Calculations on the S + Zr system (two neutral atoms in free space) (lowest unrestricted SCF solution located) with scalar-relativistic r²SCAN yield an expectation value of S² at a separation of 1.8 Å of 2.01 and an expectation value of S² at a separation of 2 Å of 2.01.